DFT results

## ruthenium aluminide (Pm-3m), one Br atom captured by the Al monovacancy, Br next to 8 Ru and 6 Al
DFT (r2SCAN) results
shortest bromine-ruthenium distance: 2.54 angstrom
shortest bromine-aluminum distance: 3.11 angstrom
Br offset from the closest perfect-lattice Al position (a vacancy): 0.00 angstrom